Formula & Space group & System & Theory & Remark & Result \\
\hline
trigonal LaScNi2Sn2(10-10) & P-3m1, no. 164 & film 15.3 angstroms in thickness & PBEsol & - & density of electronic states g(E) within roughly 0.2 eV on either side of the Fermi level 0.740 states/eV per atom \\
trigonal PdNiAuIn2(11-20) & P3m1, no. 156 & film 8.7 angstroms in thickness & SCAN+rVV10 & doubtful & density of electronic states g(E) within roughly 0.2 eV on either side of the Fermi level 0.498 states/eV per atom \\
tetragonal BaSr2In3 & P4/mmm, no. 123 & - & HSE12s & - & density of electronic states g(E) within roughly 0.2 eV on either side of the Fermi level 0.571 states/eV per atom \\
orthorhombic NbW4Mo2(100) & Fmm2, no. 42 & film 7.9 angstroms in thickness & rev-vdW-DF2 & - & density of electronic states g(E) within roughly 0.2 eV on either side of the Fermi level 0.850 states/eV per atom \\
Fe2Ge & - & (110) slab, roughly 11 Å in thickness, outermost Fe sites occupied by Mn & HSE06 & - & density of electronic states g(E) within roughly 0.2 eV on either side of the Fermi level 0.301 states/eV per atom; spin polarisation near the Fermi level -6.51 %; largest on-site spin moment 3.871 μ_B \\
WMoGe4 & Cmmm & (010) surface, 16.4 Å film & vdW-DF3-opt2 & - & density of electronic states g(E) within roughly 0.2 eV on either side of the Fermi level 0.577 states/eV per atom \\
tetragonal Mg4Ag3 & I4/mmm, no. 139 & - & r²SCAN & - & density of electronic states g(E) within roughly 0.2 eV on either side of the Fermi level 0.258 states/eV per atom \\
tetragonal CaInN(110) & P4/nmm, no. 129 & film 10.2 angstroms in thickness & MS0 & doubtful & density of electronic states g(E) within roughly 0.2 eV on either side of the Fermi level 0.164 states/eV per atom \\